1. Rb2K2Sr3CaBi4 (space group #42): DFT-PBEsol energy of formation -0.7 eV/atom
2. Cd3Be3Se4Te2 (space group #156): TM energy of formation -0.4 eV/atom
3. Cs2SrZn2Se4 (space group #12): optB86b-vdW (remark: doubtful: it includes the strain energy of another functional's geometry) energy of formation -1.3 eV/atom
4. ordered Ta0.5Nb0.5Mo (space group #123): DFT (LDA) energy of formation -0.2 eV/atom
5. MgSn2As2 (space group #36): DFT (LDA) (remark: doubtful: it includes the strain energy of another functional's geometry) energy of formation -0.1 eV/atom
6. Pb2CGe (space group P-4m2): PET-OMat-S (machine-learned potential) energy of formation 1.0 eV/atom
7. In2Au3Sb5 (space group #160): DFT-HSE06 energy of formation 0.1 eV/atom
8. Li2TlI3 (space group #115): SCAN energy of formation -1.3 eV/atom
9. SrLaAg2Ge2 (space group P-3m1): r²SCAN+SOC energy of formation -0.6 eV/atom
10. ordered K0.2Na0.8I (space group #166): DFT-PBEsol energy of formation -1.5 eV/atom
11. MgGaTlSe2Te2 (space group #5): r²SCAN+rVV10 energy of formation -0.6 eV/atom
12. NbAuAl (space group #187): DFT (LDA) energy of formation -0.3 eV/atom
13. Li4AgBr5 (space group R3m): DFT-r2SCAN energy of formation -1.6 eV/atom
14. CsBeAs (space group #194): DFT-HSE06 (remark: doubtful: it includes the strain energy of another functional's geometry) energy of formation -0.4 eV/atom
15. MgYRh4 (space group #216): TM energy of formation -0.5 eV/atom
16. Mg3HgO4 (space group P3m1): WC energy of formation -2.1 eV/atom